Computed values

Formula; System; Method; Remark; Result
clean (110) surface of GaP; "reaction AsH3(g) → AsH2* + H* (dissociative adsorption; AsH2 goes to the Ga atom and H to the P atom) at two bonded surface atoms (bare Ga and bare P), in-plane supercell area of 1.25 nm²"; HSE06-D3(BJ)//r²SCAN+rVV10; not checked against measurements; "energy change on reactant adsorption (adsorbed minus separated) -0.89 eV; E_rxn of the product vs. separated reactants -1.18 eV"
α-cristobalite SiO2(101) with 4.9 single silanols per nm²; "etch step (*O)2SiF2 + FNO(g) → (*O)SiF3 + *ONO (FNO breaking the Si-O back bond; once the site has reacted with 1 HF), 1.63 nm² cell"; HSE06-D3(BJ)//r²SCAN+rVV10 with a CCSD(T) cluster correction; "r2SCAN+rVV10 missed its lab check on barriers; a lower path may exist"; "activation energy from the adsorbed state 0.71 eV; relative TS energy (separated reactants = 0) 0.26 eV; Ea,rev 0.41 eV"